## otherwise H-passivated (110) surface of Si, band of the rock of SiH2 bonded to Cl and Si (mixed with the motion of the slab's own bonds; Si-Cl stretch of Cl bonded to Si; one mode per cell) at the reacting site after the step SiH2Cl2(g) → SiH2Cl* + Cl* (at two bonded surface atoms (bare Si and bare Si)), simulation cell of 1.3 nm²
PBEsol results
remark: the product may have lower forms
harmonic frequency: 472 cm-1

## α-cristobalite SiO2(101) with 4.9 single silanols per nm², band of the antisymmetric deformation of CH3 bonded to O (6 modes per cell) at the reacting site after the step O-H* + Hf(OMe)4 → O-Hf(OMe)3* + MeOH, 1.6 nm² cell
PBEsol results
remark: such values missed their lab check in r2SCAN+rVV10; the product may have lower forms
harmonic vibrational frequency (intensity-weighted average): 1423 cm-1